## orthorhombic chromium orthovanadate (Cmcm, No. 63)
hybrid DFT (HSE06) results
electronic part of the relative permittivity (εel): 4.61
refr. index: 2.15
birefringence: 0.071
reflectivity below the band gap: 0.133
high-frequency polarizability α∞: 9.01 Å³ per formula unit

## Ca2NH (Fd-3m)
hybrid DFT (HSE06) results
electronic part of the relative permittivity (εel): 4.58
refr. index: 2.14
birefringence: 0.000
reflectivity below the band gap: 0.132
high-frequency polarizability α∞: 8.27 Å³ per formula unit

## CrTiF5 (C2/m, No. 12)
r2SCAN+U and HSE06 results
remark: has imaginary modes
electronic part of the relative permittivity (εel): 2.29
phonon contribution to the static permittivity: 3.18
refr. index: 1.51
birefringence: 0.052
reflectivity below the band gap: 0.042
high-frequency polarizability α∞: 7.25 Å³ per formula unit

## LiNbO3-type ZnGeO3 (R3c)
DFT (r2SCAN) results
electronic part of the relative permittivity (εel): 4.30
phonon contribution to the static permittivity: 13.7
refr. index: 2.07
birefringence: 0.025
reflectivity below the band gap: 0.122
high-frequency polarizability α∞: 5.93 Å³ per formula unit

## Y2NiCoO6 (P2_1/c, No. 14)
r2SCAN+U and HSE06 results
electronic part of the relative permittivity (εel): 6.89
phonon contribution to the static permittivity: 10.0
refr. index: 2.62
birefringence: 0.090
reflectivity below the band gap: 0.201
high-frequency polarizability α∞: 16.9 Å³ per formula unit

## FeV(PO4)2F2 (P-1, No. 2)
hybrid DFT (HSE06) results
electronic part of the relative permittivity (εel): 4.10
refr. index: 2.03
birefringence: 0.379
reflectivity below the band gap: 0.115
high-frequency polarizability α∞: 19.7 Å³ per formula unit

## orthorhombic potassium thioantimonate
hybrid DFT (HSE06) results
electronic part of the relative permittivity (εel): 3.61
refr. index: 1.90
birefringence: 0.017
reflectivity below the band gap: 0.096
high-frequency polarizability α∞: 25.2 Å³ per formula unit

## NaBa4B3N6 (Im-3m)
hybrid DFT (HSE06) results
electronic part of the relative permittivity (εel): 3.89
refr. index: 1.97
birefringence: 0.000
reflectivity below the band gap: 0.107
high-frequency polarizability α∞: 29.0 Å³ per formula unit

## RbSrCl3 (Pnma, No. 62)
hybrid DFT (HSE06) results
electronic part of the relative permittivity (εel): 2.43
refr. index: 1.56
birefringence: 0.007
reflectivity below the band gap: 0.048
high-frequency polarizability α∞: 12.5 Å³ per formula unit

## Sr6HfO8 (Fm-3m, No. 225)
DFT (r2SCAN) results
electronic part of the relative permittivity (εel): 3.36
phonon contribution to the static permittivity: 9.99
refr. index: 1.83
birefringence: 0.000
reflectivity below the band gap: 0.087
high-frequency polarizability α∞: 27.4 Å³ per formula unit

## La4MnOSe6 (P6_3mc, No. 186)
hybrid DFT (HSE06) results
electronic part of the relative permittivity (εel): 7.32
refr. index: 2.71
birefringence: 0.028
reflectivity below the band gap: 0.212
high-frequency polarizability α∞: 48.0 Å³ per formula unit

## Ag2InBSe4 (I-4)
DFT (r2SCAN) results
electronic part of the relative permittivity (εel): 8.19
phonon contribution to the static permittivity: 3.11
refr. index: 2.86
birefringence: 0.021
reflectivity below the band gap: 0.233
high-frequency polarizability α∞: 31.7 Å³ per formula unit

## LiAl(PO4)(OH) (P-1, No. 2)
hybrid DFT (HSE06) results
electronic part of the relative permittivity (εel): 2.60
refr. index: 1.61
birefringence: 0.029
reflectivity below the band gap: 0.055
high-frequency polarizability α∞: 6.68 Å³ per formula unit
lab value: refractive index 1.623 (montebrasite, at 589 nm, middle principal value)

## MgZnS2 (P-4m2, No. 115)
DFT (r2SCAN) results
electronic part of the relative permittivity (εel): 4.53
phonon contribution to the static permittivity: 2.88
refr. index: 2.13
birefringence: 0.030
reflectivity below the band gap: 0.130
high-frequency polarizability α∞: 10.9 Å³ per formula unit

## LiNbO3 (LN) (C2/c, No. 15)
DFT (r2SCAN) results
electronic part of the relative permittivity (εel): 3.99
phonon contribution to the static permittivity: 16.2
refr. index: 2.00
birefringence: 0.405
reflectivity below the band gap: 0.111
high-frequency polarizability α∞: 7.15 Å³ per formula unit
lab value: LiNbO3 (R3c): electronic permittivity 4.5 (single crystal, at 1060 nm, square of refractive index at 1.06 um), refractive index 2.3 (single crystal, birefringent), size of the birefringence 0.086 (single crystal, at 633 nm)

## NdGeBO5 (P21/c)
hybrid DFT (HSE06) results
electronic part of the relative permittivity (εel): 3.24
refr. index: 1.80
birefringence: 0.022
reflectivity below the band gap: 0.082
high-frequency polarizability α∞: 9.71 Å³ per formula unit